Q: What does HSE06 give for interstitial O near the HfO₂/Ge(001) interface (0.5 Å into the Ge from interface 1, the upper (001) face of Ge against HfO2, bonded to 2 Ge at charge +2, bonded to 1 Ge + 1 Hf at charge -2) (remark: one site in one model; shallow levels aren't counted; includes a wider rearrangement of the stack)?
A: The stable charge with the Fermi level at the VBM of Ge is 2 e and the stable charge with the Fermi level at the CBM of Ge is 0.00 e.

Q: What does TASK give for interstitial H near the GeO₂/Ge(111) interface (2.2 Å into the amorphous GeO2 from interface 1, bonded to 1 O at charge +1, bonded to 1 O at charge -1) (remark: one site in one model; shallow levels aren't counted; includes a wider rearrangement of the stack; the H stays a proton, with its electrons on the stack's own atoms)?
A: The stable charge with the Fermi level at the VBM of Ge is 1 e and the stable charge with the Fermi level at the CBM of Ge is -1 e.